[LDA] SiS2-type BeCl2: mean electron mass = 0.37 m_e
[r2SCAN] S (space group P3121): elastic constant C33 = 120.8 GPa, elastic constant C44 = 4.20 GPa, Poisson's ratio (Hill average) = 0.269; vs measured: S (amorphous, glassy): Poisson's ratio = 0.379 (273 K)
[HSE06@PBE] K2AgBi (space group Cmcm): computed band gap = 1.18 eV
[PBE] cubic K2PtBr6 (space group Fm-3m) (remark: doubtful): hole mass (harmonic mean over directions) = 1.195 m_e
[LDA] Al5GaAs4Sb2 (space group P1), +2% biaxial strain in the (100) plane: hole mass (harmonic mean over directions) = 0.135 m_e
[PBEsol] WMoO6 (space group P21), -2% biaxial strain in the (001) plane: energy relative to the unstrained cell = 2.954 meV/atom, mean in-plane stress, positive in tension = -2.263 GPa
[MACE-MPA-0 (machine-learned potential)] MgCd2PAs (space group P3m1): volume = 22.2 Å³/atom
[PBEsol] ScInN2 (space group C2/m), +1.6% biaxial strain in the (001) plane: longest distance from Sc to its first shell of neighbours = 2.315 Å, strain normal to the (001) plane = -0.985 %